First-principles data

formula, space group, case, measured, functional, remark, result
MnAl(AsO₄)₂, P2₁2₁2, -, -, HSE06, -, formation energy -1.76 eV per atom
Na₃SmSb₂, Ia3̄, -, -, HSE06, 4f levels left out, computed minimum direct band gap 2.08 eV; computed Eg (with SOC) 1.78 eV
Ti₂MoMn, Fm3̄m, "double counting: fixed, bands: r2scan, kelvin: 300", -, "r2SCAN+DMFT at 300 K with a fixed double counting, paramagnetic", -, "Eg (DMFT, paramagnetic) 0.0 eV; largest screened local moment along one axis from paramagnetic DMFT 1.05 Bohr magnetons; maximum instantaneous local moment along a single axis (DMFT) 2.34 Bohr magnetons"
BeH(BH₄), I2₁2₁2₁, (213) face, -, r2SCAN, -, surface energy per unit area 0.30 J/m2
Co₂VO₅, C2/c, -, -, r2SCAN+U, -, formation energy -1.68 eV per atom
tetragonal TlInTe₂, I4/mcm, -, band gap 0.86 eV (indirect), evGW0, -, computed VBM–CBM gap 1.26 eV
LiY₂Cr₃O₆(CO₃)₂, P1̄, -, -, r2SCAN, the magnetic order is undecided, total magnetic moment per atom 0.00 μB/atom
Fe2CoNi, Fm-3m, (110) surface, -, r2SCAN, -, surface energy per unit area 2.12 J/m2
BaNiTiO₄, P1̄, -, -, r2SCAN+U, -, total magnetic moment per atom 0.00 μB/atom
Ca2NiAg, Cmcm, -, -, r2SCAN, -, formation energy -0.13 eV per atom
Zr₄V₃CrAs₄, Pmmm, -, -, r2SCAN, -, compression modulus 139 GPa
AlMo₇O₁₂, R3̄, -, -, r2SCAN+U, -, formation energy -2.09 eV per atom
Ba₂FeCoZn₂As₄, P4̄m2, "double counting: fixed, bands: r2scan, kelvin: 600", -, r2SCAN+DMFT at 600 K with a fixed double counting, -, magnetic-ion contribution to the states at the poorer edge of the DMFT gap (0 if there is no gap or a wide band sets it) 0.00 %
Mg₂ZnTe₃, Cmc2₁, (110) face, -, r2SCAN, -, surface energy per unit area 0.30 J/m2
Y4Fe3CoB4, Pmm2, -, -, r2SCAN, -, formation energy -0.13 eV per atom
Y2Cr3Si4, Cmcm, -, -, r2SCAN, -, modulus of rigidity 72 GPa; elastic modulus 174 GPa